formula & symmetry & case & theory & remark & result & experimental value \\
\hline
cubic Ba3MgN & Pm-3m & - & HSE12+SOC & - & average volume per atom 36.5 Å^3/atom & - \\
BaZnCd3 & I4mm & - & PET-OMat-S (machine-learned potential) & - & bulk elastic modulus 33 GPa & - \\
monoclinic Y5Si2O12 & C2/m & - & GGA-PBEsol & - & elastic Debye temperature θD 582.7 K & - \\
AuTlI3Br & Cc & - & HISS+SOC & doubtful: it includes the strain energy of another functional's geometry & ΔH_mix relative to AuTlBr4 (C2/m) and AuTlI4 (C2/m) 0.628 meV/atom & - \\
cubic Ru2CuAl & Fm-3m & - & PET-OMat-S (machine-learned potential) & - & average volume per atom 13.3 Å^3/atom & - \\
tetragonal Au4Ag3 & I4/mmm & - & GGA-PBEsol & without LO-TO splitting & highest optical phonon frequency at Γ 168 cm^-1 & - \\
trigonal SrHgCu2As2 & P-3m1 & - & r²SCAN & - & formation enthalpy -0.37 eV per atom & - \\
η-Ti3N2 & - & - & MS-PBEl & - & average volume per atom 11.3 Å^3/atom & - \\
rhombohedral Sc2PO & R-3m & - & optB88-vdW & - & formation enthalpy -2.29 eV per atom & - \\
ZnTe & - & sheared by +4.5% between the [001] and [110] axes & LDA & - & lowest ω_opt(Γ) (< 0 if imaginary) 185.7 cm^-1 & - \\
trigonal RbHgAlF6 & P312 & using the RbHgGaF6 cell parameters & HISS+SOC & - & calculated E_gap 6.07 eV & - \\
orthorhombic NaGeNO & Pmmn & - & GGA-PBEsol & - & conduction-band effective mass 0.23 m0 & - \\
tetragonal YCu4Al2 & I4/mmm & - & PET-OMat-S (machine-learned potential) & - & formation enthalpy -0.35 eV per atom & - \\
MgHg2MnTe4 & P-4m2 & - & HSE & not the ground state & calculated E_gap 1.01 eV & - \\
cubic Fe3Zn & Pm-3m & - & optB86b-vdW & - & lowest ω_opt(Γ) (< 0 if imaginary) 194.8 cm^-1 & - \\
BaSrGe4As4 & P2/m & - & vdW-DF3-opt1 & - & VRH shear modulus G 32.43 GPa; E_VRH 80.33 GPa; VRH Poisson's ratio 0.239 & - \\
L12 CrCo3 & Pm-3m & - & PBEsol+SOC & doubtful: the cells may be in different spin or electronic states, so their differences needn't come from the stated change & magnetic moment 0.00 Bohr magnetons per atom & - \\
Zr2SnPtSe8 & P3m1 & - & rVV10 & - & elastic constant C33 38.51 GPa; elastic constant C44 11.18 GPa; VRH Poisson's ratio 0.265 & - \\
rhombohedral Pd & R-3m & - & r²SCAN & - & bulk elastic modulus 185 GPa & Pd (Fm-3m): bulk modulus = 189 GPa (isothermal) \\
orthorhombic perovskite LaGaO3 & - & - & GGA-PBEsol & - & distance from lanthanum to the furthest atom in its first coordination sphere 2.784 angstrom & - \\
trigonal In5ScN6 & P31m & - & r²SCAN & - & hole eff. mass (directional harmonic avg.) 0.424 m0 & - \\
tetragonal CaY2SnN & P4/mmm & - & r²SCAN & - & unit cell dimension a 4.791 angstrom; unit cell dimension c 4.842 angstrom; density 5.238 g/cc; mean NN distance 2.599 angstrom & - \\
Y2S3 & P-3m1 & - & evGW@r²SCAN & - & calculated direct gap Eg,dir 3.646 eV & Y2S3 (monoclinic, P21/m): band gap = 2.58 eV \\
cubic Pd3Ag & Pm-3m & biaxially strained by -0.75% in the (001) plane & GGA-PBEsol & - & average DOS within approximately ±0.2 eV of the Fermi level 1.025 states/eV per atom; strain energy per atom 0.890 meV/atom; avg. in-plane stress (+ = tension) -1.284 GPa & - \\